Compound & Symmetry & Functional & Debye temperature (elastic) [K] \\
\hline
AuNa$_{3}$I$_{2}$ & #139 & HSE06 hybrid DFT & 144.2 \\
SnNa$_{2}$GeI$_{6}$ & #146 & DFT (PBEsol) & 128.4 \\
Ti$_{4}$W & #12 & DFT (PBEsol) & 336.9 \\
SnMgS$_{2}$ & #156 & BEEF-vdW & 264.0 \\
AuAgW$_{10}$ & #12 & r2SCAN meta-GGA & 284.9 \\
GaTa$_{2}$C & #160 & DFT (PBEsol) & 425.9 \\
Ti$_{3}$ZrSe$_{8}$ & #8 & GFN1-xTB (tight binding) & 228.4 \\
TlAsF4 & C2 & DFT (PBEsol) & 123.2 \\
IrCa$_{3}$C$_{4}$ & #12 & HSE06 hybrid DFT & 347.5 \\
ZnBeB & #216 & AM05 & 679.8 \\
Sr$_{2}$H$_{2}$BrI & #99 & HSE06 hybrid DFT & 199.5 \\
Al$_{3}$Ga$_{2}$As$_{5}$ & #8 & GFN1-xTB (tight binding) & 302.3 \\